Simulation summary

We ran r2SCAN+rVV10 on a neutral Na vacancy in Na2PaBr6 [P42/mnm] (Na-rich) and found that its formation energy is 2.61 eV. When neutral V_Zn in cubic ZnRh2O4 [#227] (in the zinc-rich limit) is calculated with r2SCAN meta-GGA, the formation energy is 3.58 eV. When neutral V_O in cubic inverse perovskite Ca3GeO (in the oxygen-rich limit) is calculated with r2SCAN meta-GGA, the formation energy is 7.38 eV. When neutral V_Ba in high-temperature hexagonal BaAl2O4 (in the barium-rich limit) is calculated with r2SCAN meta-GGA, the formation energy is 10.40 eV. When neutral V_C in Nb2CS MAX phase (in the carbon-rich limit) is calculated with r2SCAN meta-GGA, the formation energy is 0.96 eV. When neutral V_Y in triclinic Y4Cu7O16 [#2] (Wyckoff 2i, x = 0.15, y = 0.82, z = 0.21, yttrium-rich growth) is calculated with r2SCAN meta-GGA, the formation energy is 12.17 eV. When neutral V_B in triclinic Ba3Ge2B6O16 [#2] (Wyckoff 2i, x = 0.46, y = 0.3, z = 0.97, boron-rich growth) is calculated with r2SCAN meta-GGA, the formation energy is 8.83 eV. We ran r2SCAN meta-GGA on neutral V_Fe in tetragonal YFe2B2 [#139] (in the iron-rich limit) and found that its formation energy is 2.78 eV.